Formula; Space group; Case; Functional; Result
orthorhombic Se; No. 51; ε_biax = +0.75% in the (010) plane; DFT (LDA); density of states within about 0.2 eV of the Fermi level 0.513 states/eV per atom
monoclinic Mg₂Ta₂VO₈; No. 15; -; DFT-r2SCAN; net moment 0.00 μB per atom